Calculated properties

Li$_{4}$SrO (P4/nmm) by r²SCAN -> ρ 1.86 g/cc, energy relative to the most stable decomposition products 29 meV/atom, atomisation energy per atom 2.79 eV per atom, N(E$_{F}$) 0.31 per eV per atom
ThHf$_{2}$Se$_{6}$ (P$\bar{3}$1m) by HSE -> calculated min. direct gap 2.37 eV, calculated band gap with SOC 1.87 eV
Mg$_{3}$HgSn$_{4}$As$_{8}$ (P$\bar{4}$) by r2SCANh -> ΔE$_{f}$ -0.3 eV per atom
SrRuO3 (Pnma), neutral O vacancy by r²SCAN -> vacancy-induced change in total magnetic moment 0.00 μB
Zr$_{4}$Ru$_{3}$Ag$_{2}$ (I4/mmm) by r²SCAN -> ρ 9.05 g/cc, energy relative to the most stable decomposition products 49 meV/atom, atomisation energy per atom 5.72 eV per atom, N(E$_{F}$) 0.57 per eV per atom
Zr$_{2}$Sb$_{2}$N (P$\bar{3}$m1) by r²SCAN -> magnetic moment per atom 0.0 Bohr magnetons per atom
ordered Cs$_{1.5}$Rb$_{0.5}$H (R$\bar{3}$m) by r2SCAN+rVV10 -> ρ 2.69 g/cc, energy relative to the most stable decomposition products 64 meV/atom, atomisation energy per atom 1.44 eV per atom, N(E$_{F}$) 0.41 per eV per atom
Ti$_{8}$TaSi$_{15}$O$_{47}$N (P1) by r2SCANh -> ΔE$_{f}$ -3.1 eV per atom
Rb$_{2}$PdTe$_{2}$ (Immm) by QSGW with the vertex -> vertex-corrected QSGW band gap 1.46 eV, minimum vertical gap E$_{g}$,dir at the vertex-corrected QSGW level 2.32 eV
TaAu$_{2}$ (P6$_{2}$22) by GGA-PBEsol -> ρ 18.50 g/cc, energy relative to the most stable decomposition products 123 meV/atom, N(E$_{F}$) 0.83 per eV per atom
Y9N11 (P4/mmm) by r²SCAN -> ρ 5.15 g/cc, energy relative to the most stable decomposition products 64 meV/atom, atomisation energy per atom 6.19 eV per atom
CsRb3Y4Ti6O20 (P1) by r²SCAN -> ρ 4.89 g/cc, energy relative to the most stable decomposition products 17 meV/atom, atomisation energy per atom 6.35 eV per atom